amorphous SiO2 with 4.1 OH/nm², reaction O-H* + O-Zr(C5H5)(NMe2)2* → (O)2Zr(C5H5)(NMe2)* + HNMe2 (later ligand exchange; following O-H* + ZrCp(NMe2)3 → O-Zr(C5H5)(NMe2)2* + HNMe2; the grafted Zr is bonded to one O of the surface), 1.45 nm² cell
functional: r2SCAN+rVV10
remark: this method missed its lab check on barriers; one patch of a glass that a learned potential made
forward activation energy: 0.37 eV
backward barrier from the adsorbed products: 0.88 eV
max(E_j − E_i) over all states i and later states j of the reaction path, including the desorbed state: 0.59 eV